Computed values

Within transition-state theory on r2SCAN+rVV10, a single Pb adatom on W(110) (remark: this method missed its lab check on barriers) is found to have a k_hop per path along the easiest direction (T = 25 °C) of 3.5e+06 s⁻¹, a k_hop per path along the easiest direction (T = 100 °C) of 4.7e+07 s⁻¹, a k_hop per path along the easiest direction (T = 250 °C) of 8.7e+08 s⁻¹ and a k_hop per path along the easiest direction (T = 400 °C) of 4.4e+09 s⁻¹.